Simulation summary

Formula	Case	Theory	Remark	Result
α-cristobalite SiO2(101) surface with 4.9 single silanol groups per nm²	N atom (in C6H20HfN3O3Sn; bonded to 2 C and Sn; one of 2 alike) of the adsorbed product of the step Hf-O-H* + Sn(NMe2)4 → Hf-O-Sn(NMe2)3* + HNMe2 (earlier: HfCl4 binds at O-H and loses Cl as HCl, then H2O replaces the grafted group's Cl with OH, releasing HCl (three times)), coverage 0.61 per nm²	HSE06 ΔSCF on r²SCAN+rVV10 geometries	not checked against measurements; the product may have lower forms	core-level N 1s binding-energy shift (relative to N bonded to 2 C and Sn in gaseous Sn(NMe2)4) 0.72 eV
bare β-Si3N4(0001)	N atom (in C9H24HfN3; bonded to 2 C and Hf, and to Si of the surface; N-C 1.45 to 1.49 Å, N-Hf 2.28 Å, N-surface Si 1.81 Å) of the adsorbed product of the step Hf(NEtMe)4 → Hf(NEtMe)3* + NEtMe*, coverage 0.67 per nm²	r²SCAN ΔSCF on r²SCAN+rVV10 geometries	not checked against measurements; the surface is metastable, as it has a lower form; the product may have lower forms	core-level N 1s binding-energy shift (relative to N bonded to 2 C and Hf in gaseous Hf(NEtMe)4) 2.77 eV; initial-state part of the N 1s shift (relative to N bonded to 2 C and Hf in gaseous Hf(NEtMe)4) 3.75 eV; final-state (screening) part of the N 1s shift (relative to N bonded to 2 C and Hf in gaseous Hf(NEtMe)4) -0.98 eV
(2×2)-O/Ru(0001) (0.25 ML, hcp hollow)	N atom (bonded to N, and to Ru of the surface) of intact adsorbed N2O, coverage 0.99 per nm²	RPBE ΔSCF on r²SCAN+rVV10 geometries	not checked against measurements; at best metastable, as a reacted form is lower	core-level N 1s binding-energy shift (relative to N bonded to N in gaseous N2O, after adding the adsorbate-free surface's work function) -2.93 eV
hydroxylated (-111) face of monoclinic-phase HfO2 bearing 2.3 terminal and 2.3 bridging OH groups per square nanometer	N atom (in C8H25N4Sn; bonded to 2 C and Sn, and to Hf of the surface; one of 2 alike) of reacted Sn(NMe2)4 (turned into C8H25N4Sn (with H from the slab, on Hf and O)), coverage 0.76 per nm²	HSE06 ΔSCF on r²SCAN+rVV10 geometries	not checked against measurements; other products may be lower	core-level N 1s binding-energy shift (relative to N bonded to 2 C and Sn in gaseous Sn(NMe2)4) 0.02 eV